Calculated properties

PBEsol+SOC predicts that B2 RuV has a density of states within about 0.4 eV of the Fermi energy of 1.664 states/eV per atom.
DFT-LDA predicts that Cu3Au-type Ir₃Nb (uniaxial strain ∥ [110]: +1%) has a density of states within about 0.2 eV of the Fermi energy of 0.401 states/eV per atom, a ⟨vF⟩ of 6.186 10⁵ m/s, a total energy per atom referenced to zero strain of 2.759 meV/atom and a uniaxial normal stress (compression negative) of 5.866 GPa.
WC predicts that orthorhombic RbNaO₂ [#44] has a computed lowest direct bandgap of 1.948 eV.
DFT (PBEsol) gives rhombohedral Al₄CdAs₄S [#160] a C13 of 39.77 GPa, a C33 of 134.3 GPa, a C44 of 29.39 GPa, a ν (Hill average) of 0.289, a polycrystalline longitudinal sound velocity of 5.410 km/s and a transverse elastic wave velocity in the polycrystal of 2.945 km/s.
r2SCAN meta-GGA predicts that tetragonal Cu₂LaAsP [#107] has an E_form of -0.80 eV/atom.
r2SCAN meta-GGA gives orthorhombic Lu₃SeP₂ [#71] a minimum optical phonon frequency ω_min at the Γ point (imaginary modes negative) of 82.68 cm⁻¹.
r2SCAN meta-GGA predicts that hexagonal PtTiGe [#186] has an E_form of -0.84 eV/atom.
DFT-LDA predicts that SnPbSi [P-3m1] has a computed electronic band gap of 0.00 eV.
r2SCAN meta-GGA predicts that zinc-blende AlP (shear strain of +4.5% between the [110] and [001] directions) (remark: without LO-TO splitting) has a highest phonon wavenumber at q = 0 (without LO–TO splitting) of 446 cm⁻¹. As measured, unstrained AlP (F-43m) has a zone-centre TO phonon of 13.2 THz, or 440.3 cm⁻¹.
GFN1-xTB (tight binding) gives In3AlNP3 [Cm] (+1.8% shear strain between [001] and [010]) a total energy per atom referenced to zero strain of 0.568 meV/atom and a τ of 0.460 GPa.
SCAN gives Y3SbTe2 [P-3m1] (on the lattice of In3SbTe2) a computed electronic band gap of 0.00 eV.
r2SCAN meta-GGA gives trigonal Lu₂O₂Se [#164] a computed electronic band gap of 2.51 eV.
HSE06 hybrid DFT gives BeZnSeTe [Pmm2] (+1.2% uniaxial strain along [001]) a computed electronic band gap of 2.31 eV.
HSE06+D3(BJ) predicts that trigonal PtTi₂S₄Se₂ [#156] has an E_form of -1.15 eV/atom.
r2SCAN meta-GGA gives trigonal Tl₂S [#164] (using the Tl₂Se cell parameters) (remark: without LO-TO splitting) a highest phonon wavenumber at q = 0 (without LO–TO splitting) of 156 cm⁻¹.
PET-OMat-S (machine-learned potential) predicts that tetragonal Ag₄TiSc [#123] has a volume per atom of 18.1 Å³/atom.